Simulation summary

r2SCAN+U predicts that Mn and Sr on each other's sites in strontium manganese oxide Sr5Mn5O13 in No. 83 (charge: 0) has an energy to exchange two nearby atoms of 4.14 eV. DFT-r2SCAN gives Ba and Zr on each other's sites in cubic barium zirconate in No. 221 (charge: 0) an energy to exchange two nearby atoms of 6.32 eV. DFT-r2SCAN predicts that B and Ni on each other's sites in BLaNNi in No. 129 (charge: 0) has an energy to exchange two nearby atoms of 1.89 eV. DFT-r2SCAN predicts that Si and Zn on each other's sites in BaZn2Si2O7 in Cmcm (charge: 0) has an energy to exchange two nearby atoms of 2.53 eV. DFT-r2SCAN predicts that Co and Pt on each other's sites in CoPt3 in Pm-3m (charge: 0) has an energy to exchange two nearby atoms of 0.56 eV. r2SCAN+rVV10 predicts that Cu and Sn on each other's sites in Cu2SnTe3 in Imm2 (charge: 0) has an energy to exchange two nearby atoms of 0.96 eV. DFT-r2SCAN predicts that Mg and Si on each other's sites in CaMg3N4Si in No. 88 (charge: 0) has an energy to exchange two nearby atoms of 1.31 eV. r2SCAN+U predicts that Cr and Nb on each other's sites in chromium niobium fluoride CrNbF6 in No. 139 (charge: 0) has an energy to exchange two nearby atoms of 1.11 eV. r2SCAN+U gives Ni and Sr on each other's sites in strontium nickel oxide SrNi4O8 in No. 166 (charge: 0) (remark: ends as another defect, in which an exchanged atom lies far from the site that it was given) an energy to exchange two nearby atoms of 4.33 eV. r2SCAN+rVV10 predicts that Te and Tl on each other's sites in α-O5Te2Tl2 (charge: 0) has an energy to exchange two nearby atoms of 1.05 eV. r2SCAN+rVV10 predicts that Mo and W on each other's sites in tungsten molybdenum sulfide W3MoS8 in No. 187 (charge: 0) has an energy to exchange two nearby atoms of -0.04 eV. DFT-r2SCAN gives Ti and Y on each other's sites in alpha-O5TiY2 (charge: 0) an energy to exchange two nearby atoms of 2.92 eV. r2SCAN+U predicts that Mo and Y on each other's sites in YMoO3 in Pnma (charge: 0) has an energy to exchange two nearby atoms of 1.57 eV. DFT-r2SCAN gives Co and Fe on each other's sites in Heusler Co2FeGe (charge: 0) an energy to exchange two nearby atoms of 0.90 eV. DFT-r2SCAN predicts that Si and Zn on each other's sites in barium zinc orthosilicate (BaZnSiO4) in No. 173 (charge: 0) has an energy to exchange two nearby atoms of 2.17 eV. DFT-r2SCAN gives Ru and Si on each other's sites in B20 ruthenium monosilicide (charge: 0) an energy to exchange two nearby atoms of 2.69 eV.